We ran HISS on interstitial C near the interface of SiO2 on 4H-SiC(11-20) (0.7 Å into the 4H-SiC from interface 2, bonded to 1 C + 3 Si at charge +2, bonded to 1 C + 3 Si at charge -2) (remark: one site in one model; includes a wider rearrangement of the stack; the defect moves or rebonds away from this site; not converged with the cell's size; the same calculation in HSE06 missed its lab check) and found that its transition level above valence band of 4H-SiC (0/-2) is 2.89 eV.